First-principles data

| Formula | Symmetry | System | Theory | Result |
|---|---|---|---|---|
| rubidium antimonide RbSb$_2$ | No. 12 | holes in the valence band | HSE06 with spin–orbit coupling | S at carrier concentration 1e+18 cm⁻³ and T = 900 K 303 uV/K; S at carrier concentration 1e+19 cm⁻³ and T = 900 K 390 uV/K; S at carrier concentration 1e+20 cm⁻³ and T = 900 K 206 uV/K; S at carrier concentration 1e+21 cm⁻³ and T = 900 K 63 uV/K |
| barium yttrium copper telluride BaYCuTe$_3$ | No. 63 | electron transport | HSE06 with spin–orbit coupling | S at carrier concentration 1e+18 cm⁻³ and T = 900 K -520 uV/K; S at carrier concentration 1e+19 cm⁻³ and T = 900 K -352 uV/K; S at carrier concentration 1e+20 cm⁻³ and T = 900 K -168 uV/K |
| lanthanum gallium aluminum oxide La$_3$Ga$_2$AlO$_9$ | No. 164 | holes in the valence band | r²SCAN with spin–orbit coupling | S at carrier concentration 1e+18 cm⁻³ and T = 900 K 895 uV/K; S at carrier concentration 1e+19 cm⁻³ and T = 900 K 697 uV/K; S at carrier concentration 1e+20 cm⁻³ and T = 900 K 499 uV/K; S at carrier concentration 1e+21 cm⁻³ and T = 900 K 302 uV/K |
| double perovskite MoCaSr$_2$O$_6$ | - | electron transport | HSE06 with spin–orbit coupling | S at carrier concentration 1e+18 cm⁻³ and T = 900 K -759 uV/K; S at carrier concentration 1e+19 cm⁻³ and T = 900 K -561 uV/K; S at carrier concentration 1e+20 cm⁻³ and T = 900 K -364 uV/K; S at carrier concentration 1e+21 cm⁻³ and T = 900 K -176 uV/K |